Task: estimate the r²SCAN result for an O atom (bonded to 2 Ga and 1 Zn; to 2 Ga and 2 Zn without the defect; 2.94 Å from the defect) at an O vacancy (charge +2; the missing O was bonded to 3 Ga; nearest metals Ga at 2.5 Å, Ga at 3.3 Å, Zn at 3.3 Å, Zn at 3.4 Å and Ga at 3.5 Å) in amorphous Ga-Zn oxide (Ga:Zn = 2:1) (remark: not checked against measurements; a learned potential made the glass; includes a lasting rearrangement of the glass; without the cell's charged background, about 0.2 eV higher per unit of positive charge; with the core hole its sign may differ).
Answer: initial-state O 1s core-level binding energy shift relative to the O average in the defect-free film -0.31 eV and initial-state O 1s core-level binding energy shift relative to the same atom in the defect-free structure -0.24 eV

Task: estimate the r²SCAN result for an O atom (bonded to 3 In and 1 Ga; 3.63 Å from the defect) at interstitial H (charge -1; as a hydroxyl; nearest metals Ga at 2.4 Å, Ga at 2.6 Å, In at 2.6 Å, Ga at 2.7 Å and In at 3.0 Å) in amorphous oxide of In and Ga in the atomic ratio 1:2 (remark: not checked against measurements; a learned potential made the glass; metals trap two of the electrons, and in HSE06 such forms are almost never as stable as charge +1; without the cell's charged background, about 0.2 eV higher per unit of positive charge; with the core hole its sign may differ).
Answer: initial-state O 1s core-level binding energy shift relative to the O average in the defect-free film 0.28 eV and initial-state O 1s core-level binding energy shift relative to the same atom in the defect-free structure 0.26 eV

Q: What does r²SCAN give for an O atom (of a hydroxyl; neighbours Ga at 1.99 Å (which has 5 O), Ga at 2.18 Å (6 O), In at 2.25 Å (6 O); H at 0.967 Å; 0.97 Å from the defect) at interstitial H (charge -1; as a hydroxyl; nearest metals Ga at 2.4 Å, Ga at 2.7 Å, In at 2.7 Å, Ga at 2.8 Å and In at 3.2 Å) in amorphous oxide of In and Ga in the atomic ratio 1:5 (remark: not checked against measurements; a learned potential made the glass; it may ionize in a larger cell; metals trap two of the electrons, and in HSE06 such forms are almost never as stable as charge +1; without the cell's charged background, about 0.2 eV higher per unit of positive charge; with the core hole its sign may differ)?
A: The initial-state O 1s core-level binding energy shift relative to the O average in the defect-free film is 0.99 eV and the initial-state O 1s core-level binding energy shift relative to the same atom in the defect-free structure is 1.55 eV.

Q: What does r²SCAN give for an O atom (bonded to 1 In and 2 Ga; 3.96 Å from the defect) at an O vacancy (charge 0; the missing O was bonded to 3 In and 1 Ga; nearest metals In at 1.7 Å, In at 2.0 Å, In at 2.4 Å, Ga at 2.4 Å and Ga at 3.4 Å) in amorphous oxide of In and Ga in the atomic ratio 1:1 (remark: not checked against measurements; a learned potential made the glass; with the core hole its sign may differ)?
A: The initial-state O 1s core-level binding energy shift relative to the O average in the defect-free film is -0.27 eV and the initial-state O 1s core-level binding energy shift relative to the same atom in the defect-free structure is 0.02 eV.

Q: What does r²SCAN give for an O atom (bonded to 1 In, 1 Ga and 2 Zn; 3.42 Å from the defect) at interstitial H (charge +1; as a hydroxyl; nearest metals Zn at 2.3 Å, Zn at 2.5 Å, Ga at 2.7 Å, Ga at 3.0 Å and In at 3.0 Å) in a-InGaZnO<sub>4</sub> (cooling rate 270 K/ps) (remark: not checked against measurements; a learned potential made the glass; without the cell's charged background, about 0.2 eV higher per unit of positive charge; with the core hole its sign may differ)?
A: The initial-state O 1s core-level binding energy shift relative to the O average in the defect-free film is 0.18 eV and the initial-state O 1s core-level binding energy shift relative to the same atom in the defect-free structure is 0.15 eV.

Task: estimate the r²SCAN result for an O atom (bonded to 3 In and 1 Ga; 2.81 Å from the defect) at an O vacancy (charge +2; the missing O was bonded to 2 In and 1 Ga; nearest metals Ga at 2.1 Å, In at 2.4 Å, In at 2.4 Å, In at 3.5 Å and Ga at 3.7 Å) in In-Ga-Zn oxide (amorphous, 3:2:1 metal atomic ratio) (remark: not checked against measurements; a learned potential made the glass; without the cell's charged background, about 0.2 eV higher per unit of positive charge; with the core hole its sign may differ).
Answer: initial-state O 1s core-level binding energy shift relative to the O average in the defect-free film 1.07 eV and initial-state O 1s core-level binding energy shift relative to the same atom in the defect-free structure 0.43 eV

Q: What does r²SCAN give for an O atom (bonded to 1 Ga and 2 Zn; 3.79 Å from the defect) at interstitial H (charge -1; as a hydroxyl; nearest metals Zn at 2.4 Å, Ga at 2.5 Å, In at 2.6 Å, Zn at 2.7 Å and Zn at 2.7 Å) in In-Ga-Zn oxide (amorphous, 1:4:1 metal atomic ratio) (remark: not checked against measurements; a learned potential made the glass; it may ionize in a larger cell; metals trap two of the electrons, and in HSE06 such forms are almost never as stable as charge +1; without the cell's charged background, about 0.2 eV higher per unit of positive charge; with the core hole its sign may differ)?
A: The initial-state O 1s core-level binding energy shift relative to the O average in the defect-free film is -0.44 eV and the initial-state O 1s core-level binding energy shift relative to the same atom in the defect-free structure is -0.36 eV.

Task: estimate the r²SCAN result for an O atom (bonded to 1 In and 2 Ga; to 2 In and 2 Ga without the defect; 2.09 Å from the defect) at interstitial H (charge -1; as a hydroxyl; nearest metals Ga at 2.5 Å, In at 2.6 Å, In at 2.7 Å, Ga at 2.8 Å and In at 3.5 Å) in amorphous In-Ga oxide (In:Ga = 2:1) (remark: not checked against measurements; a learned potential made the glass; it may ionize in a larger cell; metals trap two of the electrons, and in HSE06 such forms are almost never as stable as charge +1; without the cell's charged background, about 0.2 eV higher per unit of positive charge; with the core hole its sign may differ).
Answer: initial-state O 1s core-level binding energy shift relative to the O average in the defect-free film -0.16 eV and initial-state O 1s core-level binding energy shift relative to the same atom in the defect-free structure -0.49 eV

Task: estimate the r²SCAN result for an O atom (bonded to 3 Ga; 3.37 Å from the defect) at an O vacancy (charge 0; the missing O was bonded to 3 Ga; nearest metals Ga at 1.4 Å, Ga at 1.7 Å, Ga at 2.3 Å, Ga at 3.3 Å and Ga at 3.4 Å) in amorphous Ga<sub>2</sub>O<sub>3</sub> (a-Ga<sub>2</sub>O<sub>3</sub>) (remark: not checked against measurements; a learned potential made the glass; includes a lasting rearrangement of the glass; with the core hole its sign may differ).
Answer: initial-state O 1s core-level binding energy shift relative to the O average in the defect-free film 0.36 eV and initial-state O 1s core-level binding energy shift relative to the same atom in the defect-free structure 0.10 eV

Task: estimate the r²SCAN result for an O atom (bonded to 3 In and 1 Zn; 2.36 Å from the defect) at an O vacancy (charge +2; the missing O was bonded to 2 In and 1 Zn; nearest metals In at 2.4 Å, In at 2.4 Å, Zn at 2.7 Å, Zn at 3.0 Å and Zn at 3.4 Å) in amorphous In-Zn oxide (In:Zn = 1:3) (remark: not checked against measurements; a learned potential made the glass; without the cell's charged background, about 0.2 eV higher per unit of positive charge; with the core hole its sign may differ).
Answer: initial-state O 1s core-level binding energy shift relative to the O average in the defect-free film -0.10 eV and initial-state O 1s core-level binding energy shift relative to the same atom in the defect-free structure 0.26 eV

Q: What does r²SCAN give for an O atom (bonded to 2 In, 1 Ga and 1 Zn; 3.16 Å from the defect) at an O vacancy holding two H (charge 0; as two H on metals; the missing O was bonded to 2 In, 1 Ga and 1 Zn; nearest metals Zn at 2.1 Å, Ga at 2.1 Å, In at 2.2 Å, In at 2.3 Å and In at 3.4 Å) in In-Ga-Zn oxide (amorphous, 5:1:3 metal atomic ratio) (remark: not checked against measurements; a learned potential made the glass; with the core hole its sign may differ)?
A: The initial-state O 1s core-level binding energy shift relative to the O average in the defect-free film is 0.11 eV and the initial-state O 1s core-level binding energy shift relative to the same atom in the defect-free structure is 0.07 eV.

Task: estimate the r²SCAN result for an O atom (bonded to 1 In and 4 Zn; 2.50 Å from the defect) at an O vacancy holding one H (charge -1; as H on metal; the missing O was bonded to 4 Zn; nearest metals Zn at 1.7 Å, Zn at 1.8 Å, Zn at 1.9 Å, Zn at 2.1 Å and Zn at 3.2 Å) in amorphous oxide of In and Zn in the atomic ratio 1:5 (remark: not checked against measurements; a learned potential made the glass; it may ionize in a larger cell; metals trap two of the electrons, and in HSE06 such forms are almost never as stable as charge +1; without the cell's charged background, about 0.2 eV higher per unit of positive charge; with the core hole its sign may differ).
Answer: initial-state O 1s core-level binding energy shift relative to the O average in the defect-free film -0.15 eV and initial-state O 1s core-level binding energy shift relative to the same atom in the defect-free structure 0.08 eV